Crystal  Symmetry  System  Method  Remark  Conduction band minimum below the vacuum level [eV]
MgHgI2  R-3m  (11-20) surface, 6.1 Å film  DFT (r2SCAN)  -  2.7
Bi2Se2Te  R3m  sheet, layer number N = 1  HLE17  doubtful  5.4
Na3ErCl6  P2_1/c  (010) surface plane, d_slab = 3.6 Å  hybrid DFT (HSE06)  -  4.0
Cs2AuBr7  I4/mmm  (100) surface plane, d_slab = 15.9 Å  hybrid DFT (HSE06)  -  4.9